Calculated properties

formula & system & functional & remark & shortest bond from adsorbate H to surface Ge [Å] \\
\hline
atomic H adsorbed on Ge(111), with one Cl on each top Ge atom & coverage 0.80 per nm² & r2SCAN+rVV10 & distant slab atoms move, so it may depend on the cell's size; at best metastable, as a reacted form is lower in r2SCAN+rVV10 & 1.54 \\